Simulation summary

compound, symmetry, system, functional, remark, result
Cs4 H1 I1 Te1, I4mm, -, WC, doubtful, directionally averaged hole effective mass (harmonic mean) 1.327 mₑ
I5 Na4 Tl1, Immm, -, MS-B86bl, -, directionally averaged hole effective mass (harmonic mean) 0.663 mₑ
KSnFBr2, P21/m, "sheet, 1 layer", r2SCAN+D3(BJ), -, directionally averaged hole effective mass (harmonic mean) 1.190 mₑ
Au1 Cs1 Se2 Te1, C2/c, -, PBEsol+D3, -, directionally averaged hole effective mass (harmonic mean) 1.512 mₑ
As3 Cd4 Na4 P1, P-43m, -, HSE06, -, directionally averaged hole effective mass (harmonic mean) 0.081 mₑ; mixing enthalpy with respect to F-43m NaCdAs and F-43m NaCdP 2.295 meV atom⁻¹
Se2 Zr1, P6_3mc, "sheet, 1 layer", rev-vdW-DF2, -, directionally averaged hole effective mass (harmonic mean) 0.173 mₑ
BaBi2F12, P-1, "sheet, 1 layer", HSE06+D3(BJ), doubtful, directionally averaged hole effective mass (harmonic mean) 6.242 mₑ
BaSrCu2O8, P1, -, r2SCAN, doubtful: two programs disagree under PBEsol, directionally averaged hole effective mass (harmonic mean) 2.789 mₑ
Be2 S1 Te3 Zn2, Pmm2, -, r2SCAN, -, directionally averaged hole effective mass (harmonic mean) 0.318 mₑ
1T-CaI2, -, "sheet, 1 layer", rVV10, -, directionally averaged hole effective mass (harmonic mean) 0.547 mₑ
BeZn2S3, Imm2, -, r2SCAN, -, directionally averaged hole effective mass (harmonic mean) 0.481 mₑ
Al1 As2 Ga3 P2, P-1, -, r2SCAN, -, directionally averaged hole effective mass (harmonic mean) 0.239 mₑ; mixing enthalpy with respect to P21/m Ga2PAs and P21/m Al2PAs -6.632 meV atom⁻¹